{"formula": "amorphous InGaZnO4 (cooled at 3 K/ps)", "case": "O atom (bonded to 2 In and 2 Ga at 1.86 to 2.40 Å), defect-free, quenched sample 4", "xc": "r2SCAN meta-GGA", "remark": "such values missed their lab check; a learned potential made the glass", "¹⁷O quadrupole coupling C_Q (eQV_zz/h) [MHz]": 4.44, "electric field gradient asymmetry parameter": 0.28}
{"formula": "α-cristobalite SiO2(101) with single silanols (one OH per surface Si) at 4.9 per nm²", "case": "reaction O-Hf(C5H5)(NMe2)2* + H2O → O-Hf(NMe2)2(OH)* + CpH (co-reactant's ligand exchange; following O-H* + HfCp(NMe2)3 → O-Hf(C5H5)(NMe2)2* + HNMe2; the grafted Hf is bonded to one O of the surface), surface supercell of 1.63 nm²", "xc": "r2SCAN+rVV10", "d_Hf-O (new bond, final state) [Å]": 1.96}
{"formula": "surface reaction SiH2OC(CH3)(CHC(CH3)(O))_ads → acac_ads + SiH2_ads on Ru(0001)", "case": "acac: acetylacetonate", "xc": "r2SCAN+rVV10//rev-vdW-DF2", "remark": "not checked against measurements", "ΔE_rxn (species adsorbed separately) [eV]": -0.02}
{"formula": "single Cu adatom on 1 ML pseudomorphic Ru/Mo(110)", "xc": "transition-state theory on r2SCAN+rVV10", "remark": "not checked against measurements; a lower route may have been missed; the added element's arrangement is assumed; the prefactor is assumed, and may be tenfold off", "rate constant k_hop(25 °C) per path, second easiest direction [s⁻¹]": 46, "rate constant k_hop(100 °C) per path, second easiest direction [s⁻¹]": 7200, "rate constant k_hop(250 °C) per path, second easiest direction [s⁻¹]": 2.3e+06, "rate constant k_hop(400 °C) per path, second easiest direction [s⁻¹]": 5.6e+07}
{"formula": "amorphous HfO2 with 6.7 OH per nm²", "case": "tetrakis(dimethylamido)hafnium adsorbed on a full inhibitor layer of benzenethiol (bound by PhSH + OH* → C6H5S* + H2O; 4.2 per nm²), 1.19 nm² cell, gas at 10 Pa", "xc": "transition-state theory on optB88-vdW//r2SCAN+rVV10", "remark": "not checked against measurements; one patch of a glass that a learned potential made; with estimated vibrations", "log10 of the equilibrium site occupancy (fraction of sites) by the intact molecule at 250 °C, neglecting reactions": -6.4}